Computed values

Formula & Case & Functional & Remark & Result \\
\hline
amorphous InGaZnO4 (cooled at 3 K/ps) & Zn atom (neighbours O at 1.96, 2.00, 2.06 and 2.22 Å; H at 1.74 Å; nearest metal In at 2.86 Å; 1.74 Å from the defect) at an O vacancy holding one H (charge -1; as H on metal; the missing O was bonded to 2 Ga and 1 Zn; nearest metals Zn at 1.4 Å, Ga at 1.4 Å, Ga at 2.0 Å, Zn at 3.4 Å and Zn at 3.7 Å) & r2SCAN & such values missed their lab check; a learned potential made the glass; it may ionize in a larger cell; metals trap two of the electrons, and in HSE06 such forms are almost never as stable as charge +1 & ⁶⁷Zn quadrupolar coupling constant C_Q 31.7 MHz; asymmetry parameter of the nuclear quadrupole interaction 0.14 \\
methylated amorphous SiO$_{2}$ with 2.8 × 10¹⁴ Si-CH$_{3}$/cm² and 1.4 × 10¹⁴ OH/cm² (SiOCH model) & reaction O-H* + Ru(EtCp)2 → O-Ru(EtCp)* + EtCpH (Ru(EtCp)2 = bis(ethylcyclopentadienyl)ruthenium), A = 1.45 nm² per cell & rev-vdW-DF2//r2SCAN+rVV10 & r2SCAN+rVV10 missed its lab check on barriers; a higher saddle may lie on the way; one patch of a glass that a learned potential made; the slab may have a lower form & E$_{a}$ from the adsorbed state 1.98 eV; apparent activation energy relative to the separated reactants 1.20 eV \\
MoO2Br2 adsorbed on Mo(110) precovered with 3.6 Br per nm² & 1.12 nm² cell & RPBE//rev-vdW-DF2 & the same calculation in rev-vdW-DF2 missed its lab check on clean surfaces; the layer rearranges into a higher form than its reference, and a lower one may exist; it may split as it lands & adsorption energy E$_{ads}$ (negative = bound) -2.41 eV; coverage-induced change in adsorption energy from the clean surface (positive if weaker) 0.89 eV \\
Mo at the symmetric (11$\bar{2}$4)[1$\bar{1}$00] tilt GB in Ru (hcp) & solute in place of Ru, solute density per area 1.55 nm⁻² & r2SCAN + Landauer transport & this method missed its lab check on pure metals' clean boundaries; may not be converged & change in specific resistance relative to the clean grain boundary -0.004 fΩ m²; areal resistance 0.739 fΩ m²; electron reflection coefficient R (mean) 56.5 %; areal Landauer conductance 0.7655 ×10¹⁵ S/m² \\
hydrogen-terminated silicon (111) surface (one H per topmost atom) after replacing 5.2 hydrogen atoms per square nanometer with chlorine & recoil ejection of Cl from the surface, outermost Cl atom with 1 Cl-Si bond to the surface, 4.949 eV recoil along the outward surface normal, 1.15 nm² cell, 0 K, single trajectory & r2SCAN molecular dynamics & - & Cl kinetic energy perpendicular to the surface at 10.27 fs 3.94 eV; Cl kinetic energy perpendicular to the surface at 22.85 fs 2.57 eV; Cl kinetic energy perpendicular to the surface at 38.25 fs 1.52 eV; Cl kinetic energy perpendicular to the surface at 58.05 fs 0.84 eV; Cl kinetic energy perpendicular to the surface at 84.45 fs 0.56 eV \\
outward diffusion of H at the Cu(110) surface & 1.8 H atoms/nm², from its most stable site up to 2.15 Å deep to that on the surface, no tunneling & BEEF-vdW + harmonic transition-state theory on rescaled rev-vdW-DF2 geometries and vibrations & - & common logarithm of the first-order rate constant (s⁻¹) at 200 °C 8.8; common logarithm of the first-order rate constant (s⁻¹) at 300 °C 9.5; common logarithm of the first-order rate constant (s⁻¹) at 400 °C 10.0 \\
cubic HfO$_{2}$ (111) slab model (space group P$\bar{4}$3m, 5 cation layers, no substrate) & at +3% biaxial strain, bare, held to its symmetry & r2SCAN+rVV10 & not checked against measurements; keeps its phase only while its symmetry is held; the k-mesh can miss a band edge & χ (bulk CBM, P⁺ surface) 2.64 eV; electron affinity (EA) based on the bulk conduction band edge, on the face with negative polarisation charge 2.60 eV \\